Calculated properties

tetragonal Hf-Zr-Pd compound Hf2ZrPd9 [P4/mmm, no. 123], neutral missing Pd atom (site 2 of 4), 24-atom cell, from the pure elements; PET-MAD-S 1.6 (machine-learned potential); E_f 2.37 eV
rhombohedral zirconium niobium carbide (Zr4NbC5) [R-3m, no. 166], neutral missing C atom (site 2 of 3), 30-atom cell, from the pure elements; r2SCAN+D3(BJ); E_f 1.30 eV
monoclinic ordered In0.125Ga0.875As [Pm, no. 6], neutral missing As atom (site 8 of 8), 32-atom cell, from the pure elements; HSE06 (remark: doubtful: it includes the strain energy of another functional's geometry); E_f 3.70 eV
cubic Mg-Sc-Ni compound MgScNi4 [F-43m, no. 216], neutral missing Mg atom, 24-atom cell, from the pure elements; PBEsol; E_f 2.06 eV
tetragonal Nb-Pt-Ni compound Nb2PtNi [I4/mmm, no. 139], neutral Nb on the Ni site, 36-atom cell, from the pure elements; r2SCAN; E_f 1.17 eV
monoclinic Ru-Rh compound RuRh4 [C2/m, no. 12], neutral Ru on the Rh site, 30-atom cell, Rh-rich; MACE-MPA-0 (machine-learned potential); E_f -0.01 eV
orthorhombic indium bismuth telluride (In5Bi2Te) [Fmm2, no. 42], neutral missing Te atom, 32-atom cell, from the pure elements; HSE06 (remark: doubtful: it includes the strain energy of another functional's geometry); E_f 1.59 eV
InB4Sb5 [Cm], neutral B vacancy (site 2 of 2), 30-atom cell, from the pure elements; LDA (remark: doubtful: it includes the strain energy of another functional's geometry); E_f 0.26 eV